Formula & Space group & System & Theory & Closest C-Rh contact [angstrom] \\
\hline
Rh & Fm-3m & Al-C pair (Al on Rh's site and interstitial C), 108-site supercell, 2.17 Å apart, sharing 4 host neighbours, C beside 5 Rh & r2SCAN & 1.93 \\